Simulation summary

formula & symmetry & theory & result \\
\hline
Hf₂Ti₃Bi₂ & C2/m, #12 & r2SCAN meta-GGA & total magnetic moment per atom 0.00 μ_B/atom \\
Li₂Tl₃InI₆ & C2/m, #12 & r²SCAN+rVV10 & calculated Eg 1.80 eV \\
LiSr₂(CN₂)Br₃ & Fd3̄m, #227 & r2SCAN meta-GGA & electron DOS effective mass 0.38 m₀; effective density of states for electrons at room temperature 6e+18 cm^-3; energy separation to the next conduction band 0.31 eV; hole effective mass mp* 7.2 m₀; density of states effective mass of holes 13 m₀; effective DOS Nv (T = 300 K) 1.2e+21 cm^-3 \\
MoMnFe & Imma, #74 & r2SCAN meta-GGA & (ρλ)_max (worst transport axis) 14.2 ×10⁻¹⁶ Ω m²; spin polarisation of the current 26 % \\
Ba₂Cu₃Si₅ & Ibam, #72 & r2SCAN meta-GGA & (ρλ)_max (worst transport axis) 49.2 ×10⁻¹⁶ Ω m² \\
BaAgSn₂Se₆ & C2/c, #15 & r²SCAN+rVV10 & principal component of the electric field gradient at the silver site -2.76 ×10²¹ V/m²; ηQ(Ag) 0.01; principal component of the electric field gradient at the barium site -5.42 ×10²¹ V/m²; ηQ(Ba) 0.82; size of the Ba NMR quadrupolar coupling CQ 30.9 MHz; Ba NQR frequency ν_NQR (highest line) 17.1 MHz \\
Sc₂Ir₅ZnSi₂ & P4/mbm, #127 & r2SCAN meta-GGA & (ρλ)_max (worst transport axis) 74.9 ×10⁻¹⁶ Ω m² \\
AgP2 & C2/m & r2SCAN meta-GGA & Ag 4d PDOS per atom integrated over occupied states 9.8; occupied Ag 4d band centre relative to EF -4.73 eV; P 3p PDOS per atom integrated over occupied states 3.5; occupied P 3p band centre relative to EF -4.57 eV \\